| formula | space group | method | average Bi-site bond length (first coordination sphere) [Å] |
|---|---|---|---|
| Bi3HfHgLa | No. 11 | r²SCAN | 3.122 |